Simulation summary

1. tetragonal BaCaLaNbO6 (space group #82): BEEF-vdW (remark: doubtful: the cell and its end members may not have kept one structure) ΔE_mix vs. I4/m Ba2LaNbO6 and I4/m Ca2LaNbO6 -5.376 meV per atom